| crystal | symmetry | case | functional | cell volume per atom [A^3/atom] |
|---|---|---|---|---|
| AlH2SBr3 | Pmn2_1, no. 31 | - | r2SCAN+rVV10 | 24.2 |
| Li5Ge3 | P6_3/mcm, no. 193 | - | r²SCAN | 16.5 |
| Si3O6S | Cm, no. 8 | non-spin-polarized | r2SCAN+rVV10 | 17.0 |
| Hf2Zr2CuAu | Cmmm | - | r²SCAN | 19.9 |
| LiBa3Ta2O5(BO3)2F | Amm2, no. 38 | - | r²SCAN | 13.6 |
| Ca2AgN | Cmcm | - | r²SCAN | 20.1 |
| Bi2Mn2O7 | I-42d, no. 122 | - | r2SCAN+U | 12.0 |
| Sc6O5N | C2/m, no. 12 | - | r²SCAN | 11.1 |